Calculated properties

We ran DFT (LDA) on tetragonal MgBe2HgTe4 (magnesium beryllium mercury telluride) [No. 111] (remark: doubtful: it includes the strain energy of another functional's geometry) and found that its mixing energy relative to Be3HgTe4 and Mg3HgTe4 in the P-43m structure is 15.77 meV per atom.